Simulation summary

intermetallic Cu13Al3 [P4/mmm, tetragonal] | r2SCAN meta-GGA | bulk elastic modulus 154 GPa
niobium selenide (Nb2Se) [P4/nmm, tetragonal] | r2SCAN+rVV10 | bulk elastic modulus 83 GPa
lanthanum iridium oxide (LaIr2O6) [P-31m, trigonal] | r2SCAN meta-GGA | bulk elastic modulus 151 GPa
manganese cobalt silicide (Mn2Co3Si) [P-3m1, trigonal] | r2SCAN meta-GGA | bulk elastic modulus 227 GPa
VLi5Si2O8 [C2, monoclinic] | r2SCAN+U | bulk elastic modulus 80 GPa
BeZnGe2N4 [Pc, monoclinic] | r2SCAN+rVV10 | bulk elastic modulus 199 GPa
iron niobium oxide (FeNbO4) [C2/m, monoclinic] | r2SCAN meta-GGA | bulk elastic modulus 177 GPa
indium titanium sulfide (InTi4S8) [F-43m, cubic] | r2SCAN meta-GGA | bulk elastic modulus 66 GPa